Task: estimate the HSE06+D3 result for Bi<sub>8</sub>Te<sub>3</sub> [R-3m, #166].
Answer: four-phonon scattering rate normalized to the total rate for heat-carrying phonons at 300 K (BTE at the HSE06 level) 10.9 % and MFP below which phonons contribute 50% of κ<sub>lat</sub> at 300 K (HSE06, BTE) 23.7 nm

Task: estimate the hybrid DFT (HSE06) result for HgCdTeSe [R3m, #160] (temperature: 300).
Answer: four-phonon scattering rate normalized to the total rate for heat-carrying phonons at 300 K (BTE at the HSE06 level) 35.8 % and MFP below which phonons contribute 50% of κ<sub>lat</sub> at 300 K (HSE06, BTE) 71.1 nm